DFT results

the aqueous cleavage of the Ge-F bond of Ge(OH)3-F by HCl, 3 further explicit waters, etchant at 1 mol/L, its parts already together, associative path; PBE0-D3(BJ)/SMD//B3LYP-D4 (remark: this method missed its lab check); Gibbs energy barrier at 25 °C (largest rise from the reactants or any minimum reached first) 30.1 kJ/mol; log10 of the Eyring rate per bond in s⁻¹ (25 °C, 1 mol/L of preassociated etchant) 7.5
Ge–H oxidation in Ge(SiH₃)F₂–H (SiGe cluster model) by H₂O₂(aq), 3 further explicit waters, etchant at 1 mol/L, multistep oxidation; ωB97M-V/C-PCM//B3LYP-D4 (remark: this method missed its lab check; probably too high, as this functional overestimates saddles with a long O-O bond; ωB97M-V's barriers for Ge and SiGe are far above those from measured etch rates); Gibbs energy barrier at 25 °C (largest rise from the reactants or any minimum reached first) 131.9 kJ/mol; log10 of the Eyring rate per bond in s⁻¹ (25 °C, 1 mol/L of etchant) -10.3
the aqueous cleavage of the Si-C bond of Si(OH)3-CH2SiH3 (a cluster model of SiC or SiCO) by acid hydrolysis with H3O⁺, 2 further explicit waters, etchant at 1 mol/L, an alternative to the lowest path found, direct path with no adduct; ωB97M-V/SMD//B3LYP-D4 (remark: this method missed its lab check; probably too high, as the hydronium must stay beside the bond); Gibbs energy barrier at 25 °C (largest rise from the reactants or any minimum reached first) 150.6 kJ/mol
aqueous-phase HF₂⁻-induced scission of the phosphorus–oxygen bond in PO(OH)₂-OPO(OH)₂ (a cluster representing phosphorus-doped silica glass), 3 further explicit waters, etchant at 1 mol/L, associative path; r2SCAN-D4/SMD//B3LYP-D4 (remark: this method missed its lab check); Gibbs energy barrier at 25 °C (largest rise from the reactants or any minimum reached first) 91.6 kJ/mol; log10 of the Eyring rate per bond in s⁻¹ (25 °C, 1 mol/L of etchant) -3.3
aqueous etch step in which water breaks the Ge-H bond of SiGe (modeled as the cluster GeH(SiH₃)(OH)-H), 3 further explicit waters, in pure water, direct path with no adduct; DLPNO-CCSD(T)/CBS//B3LYP-D4 plus ωB97M-V/SMD solvation (remark: this method missed its lab check; ωB97M-V's barriers for Ge and SiGe are far above those from measured etch rates); Gibbs energy barrier at 25 °C (largest rise from the reactants or any minimum reached first) 181.5 kJ/mol; log10 of the Eyring rate per bond in s⁻¹ (25 °C, in pure water) -19.0
water-induced Ge–Si bond scission in aqueous GeH₂(SiH₃)-SiH₃ (a molecular model of SiGe), 3 further explicit waters, in pure water, direct path with no adduct; ωB97M-V/SMD//B3LYP-D4 (remark: this method missed its lab check; ωB97M-V's barriers for Ge and SiGe are far above those from measured etch rates); Gibbs energy barrier at 25 °C (largest rise from the reactants or any minimum reached first) 194.4 kJ/mol; log10 of the Eyring rate per bond in s⁻¹ (25 °C, in pure water) -21.3
aqueous oxidation of the Si-Si bond of SiH(OH)-SiH2 in the ring SiH(OH)(SiH2)4 (a cluster model of amorphous silicon) by peracetic acid, 3 further explicit waters, etchant at 1 mol/L, multistep oxidation; PBE0-D3(BJ)/SMD//B3LYP-D4 (remark: this method missed its lab check); Gibbs energy barrier at 25 °C (largest rise from the reactants or any minimum reached first) 75.9 kJ/mol; log10 of the Eyring rate per bond in s⁻¹ (25 °C, 1 mol/L of etchant) -0.5
the aqueous cleavage of the Si-Ge bond of SiH2(GeH3)-GeH3 (a cluster model of SiGe) by water (helped by H3PO4), 3 further explicit waters, etchant at 1 mol/L, direct path with no adduct; LC-ωPBE-D3(BJ)/SMD//B3LYP-D4 (remark: this method missed its lab check; ωB97M-V's barriers for Ge and SiGe are far above those from measured etch rates); Gibbs energy barrier at 25 °C (largest rise from the reactants or any minimum reached first) 145.2 kJ/mol; log10 of the Eyring rate per bond in s⁻¹ (25 °C, 1 mol/L of etchant) -12.6
aqueous hydrolysis of the silicon model compound Si(SiH₃)₂(OH)-SiH₃ at the Si-Si bond, 2 further explicit waters, in pure water, direct path with no adduct; LC-ωPBE-D3(BJ)/SMD//B3LYP-D4 (remark: this method missed its lab check); Gibbs energy barrier at 25 °C (largest rise from the reactants or any minimum reached first) 135.1 kJ/mol; log10 of the Eyring rate per bond in s⁻¹ (25 °C, in pure water) -10.9
the aqueous cleavage of the Si-O bond of Si(OH)F2-OSiH3 (a cluster model of SiO2) by H2O2 (keeping its O-O bond), 3 further explicit waters, etchant at 1 mol/L, associative path; DLPNO-CCSD(T)/CBS//B3LYP-D4 plus ωB97M-V/SMD solvation (remark: this method missed its lab check); Gibbs energy barrier at 25 °C (largest rise from the reactants or any minimum reached first) 79.7 kJ/mol; log10 of the Eyring rate per bond in s⁻¹ (25 °C, 1 mol/L of etchant) -1.2
H₃PO₄-induced Ge-H cleavage in GeH(GeH₃)₂-H (Ge cluster model, aqueous), 3 further explicit waters, etchant at 1 mol/L, direct path with no adduct; ωB97M-V/SMD//B3LYP-D4 (remark: this method missed its lab check; ωB97M-V's barriers for Ge and SiGe are far above those from measured etch rates); Gibbs energy barrier at 25 °C (largest rise from the reactants or any minimum reached first) 150.6 kJ/mol; log10 of the Eyring rate per bond in s⁻¹ (25 °C, 1 mol/L of etchant) -13.6; log10 of the second-order Eyring rate constant per bond in L mol⁻¹ s⁻¹ (25 °C, dilute limit) -13.6
aqueous Al(OH)₂(H₂O)-OAl(OH)₂(H₂O) + H₂PO₄⁻ reaction (Al–O cleavage, Al₂O₃ cluster model), 3 further explicit waters, etchant at 1 mol/L, a path on which the metal first binds the new group; LC-ωPBE-D3(BJ)/SMD//B3LYP-D4 (remark: this method missed its lab check; the metal has fewer neighbors than in many solids, so may react far more easily than its film; the metal may hold too few waters; ωB97M-V's barriers on metals are below measured ones; forms with a further bridge, which can be much lower, were left out); Gibbs energy barrier at 25 °C (largest rise from the reactants or any minimum reached first) 40.7 kJ/mol; log10 of the Eyring rate per bond in s⁻¹ (25 °C, 1 mol/L of etchant) 5.7
aqueous oxidation of the Si-H bond of Si(OSiH3)3-H (a cluster model of silicon's native oxide) by H2O2 with F⁻, 3 further explicit waters, etchant at 1 mol/L, its parts already together, multistep oxidation; r2SCAN-D4/SMD//B3LYP-D4 (remark: this method missed its lab check); Gibbs energy barrier at 25 °C (largest rise from the reactants or any minimum reached first) 52.1 kJ/mol; log10 of the Eyring rate per bond in s⁻¹ (25 °C, 1 mol/L of preassociated etchant) 3.7
aqueous oxidation of the Si-Si bond of Si(OH)-Si at a corner of a ten-atom cage cut from silicon and capped with H, as on a (111) face (a cluster model of silicon) by H2O2, 3 further explicit waters, etchant at 1 mol/L, multistep oxidation; LC-ωPBE-D3(BJ)/SMD//B3LYP-D4 (remark: this method missed its lab check); Gibbs energy barrier at 25 °C (largest rise from the reactants or any minimum reached first) 111.9 kJ/mol; log10 of the Eyring rate per bond in s⁻¹ (25 °C, 1 mol/L of etchant) -6.8
aqueous Si(OH)₂F-OSiH₃ + HF₂⁻ reaction (Si–O cleavage, SiO₂ cluster model), 3 further explicit waters, etchant at 1 mol/L, associative path; ωB97M-V/SMD//B3LYP-D4 (remark: this method missed its lab check); Gibbs energy barrier at 25 °C (largest rise from the reactants or any minimum reached first) 36.9 kJ/mol; log10 of the Eyring rate per bond in s⁻¹ (25 °C, 1 mol/L of etchant) 6.3; log10 of the second-order Eyring rate constant per bond in L mol⁻¹ s⁻¹ (25 °C, dilute limit) 6.3
the aqueous cleavage of the In-O bond of [In(OH)3-OSi(OH)3]⁻ (a cluster model of a silicate of In) by HF with H3O⁺, 3 further explicit waters, etchant at 1 mol/L, its parts already together, a path on which the metal first binds the new group; LC-ωPBE-D3(BJ)/SMD//B3LYP-D4 (remark: this method missed its lab check; the metal has fewer neighbors than in many solids, so may react far more easily than its film; the metal may hold too few waters; ωB97M-V's barriers on metals are below measured ones; forms with a further bridge, which can be much lower, were left out); Gibbs energy barrier at 25 °C (largest rise from the reactants or any minimum reached first) 32.4 kJ/mol; log10 of the Eyring rate per bond in s⁻¹ (25 °C, 1 mol/L of preassociated etchant) 7.1